DFT results

Within DFT-PBE, ZrPtSi (space group F-43m) (constrained to the TiPtSi lattice) (remark: without LO-TO splitting) is found to have a highest Γ-point phonon frequency of 315 1/cm.

A two-dimensional (2D) nanosheet of InGaSSe (in-plane strain: -0.75%, biaxial) was studied in HSE06@PBE, where its calculated energy band gap equals 2.20 eV.

As measured, HfSiO4 (phase not stated) has an electronic permittivity of 3.8. hafnium silicate (space group F-43m) was studied in DFT-PBEsol, where its mean electronic dielectric constant ε$_∞$ equals 2.235, its static refractive index n(0) averaged over directions equals 1.495 and its birefringence (n$_e$ − n$_o$) equals 0.000.

Within SevenNet-0 (machine-learned potential), Sn2Si3 (space group Cm) (-1% biaxial strain in the (001) plane) is found to have a softest optical mode frequency at q = 0 (negative if unstable) of 49.20 1/cm.

Hf$_2$TiC$_2$N (space group P3m1) was studied in PET-MAD-S 1.6 (machine-learned potential), where its V/N equals 11.5 A^3/atom.

Tb$_4$Fe$_3$B$_6$ (space group C2/m) was studied in DFT-PBE (remark: 4f levels left out), where its calculated band gap on the k-point mesh, which may exceed the true gap (0 if below 0.1 eV) equals 0.00 eV.

Cd$_3$HgS$_4$ (space group P3m1) was studied in HSE06@PBE, where its calculated energy band gap equals 1.31 eV.

Zn$_3$InAlO$_6$ (space group R3m) (biaxially strained by -1% in the (0001) plane) was studied in DFT (r2SCAN), where its V/N equals 11.3 A^3/atom.

Within DFT-PBE, 4H-silicon carbide (space group P6$_3$mc) (biaxially strained by -1.6% in the (0001) plane) is found to have a strain energy of 10.20 meV per atom and an average in-plane stress (tensile positive) of -9.949 GPa.

When Fe4N (P-43m) is measured, the formation enthalpy is -11.1 kJ/mol (cubic, 298 K). tetrairon nitride (space group P-43m) was studied in DFT-PBE (remark: doubtful: it includes the strain energy of another functional's geometry), where its ΔE$_f$ equals 0.42 eV/atom.

Cd$_2$ZnSeTe$_2$ (space group Imm2) (biaxially strained by +3% in the (100) plane) was studied in DFT-PBE, where its V/N equals 33.0 A^3/atom.

rhombohedral BiAlO$_3$ was studied in SevenNet-0 (machine-learned potential), where its V/N equals 11.3 A^3/atom.